Calculated properties

NbW2 (P-3m1), (0001) surface, 11.0 Å film | MS-B86bl (remark: doubtful: it includes the strain energy of another functional's geometry) | surface energy 3.16 J/m²
AuNb8(101) slab (No. 139), 9.5 Å film | MS1 (remark: doubtful: it includes the strain energy of another functional's geometry) | surface energy 2.49 J/m²
TiRhCoZn (F-43m), (110) surface, 4.2 Å film | HSE (remark: doubtful: it includes the strain energy of another functional's geometry) | surface energy 2.27 J/m²
Cr5Co (Cmmm), (100) surface, 4.0 Å film | r²SCAN (remark: doubtful: it includes the strain energy of another functional's geometry) | surface energy 3.57 J/m²
Ag2InSe2S (Cc), (010) surface, 18.7 Å film | SCAN+rVV10 (remark: doubtful: it includes the strain energy of another functional's geometry) | surface energy 0.50 J/m²
ordered AlP0.2As0.2Sb0.6(11-20) slab (No. 160), 8.4 Å film | HSE | surface energy 0.60 J/m²
Heusler MgPd2Sb(110) slab, 6.8 Å film | DFT-LDA (remark: doubtful: it includes the strain energy of another functional's geometry) | surface energy 1.02 J/m²
Mg2Rh6C (Fm-3m), (111) surface, 13.6 Å film | vdW-DF2 (remark: doubtful: it includes the strain energy of another functional's geometry) | surface energy 1.40 J/m²
BGa2N2P(100) slab (No. 44), 6.4 Å film | HSE | surface energy 1.14 J/m²
CoSiZr2(010) slab (No. 26), 5.3 Å film | r²SCAN+rVV10 | surface energy 2.42 J/m²
Cu3InO2(110) slab (No. 64), 11.4 Å film | GGA-PBEsol | surface energy 0.57 J/m²
Mg3SSe2(010) slab (No. 71), 10.7 Å film | PET-OMAD-S (machine-learned potential) | surface energy 0.38 J/m²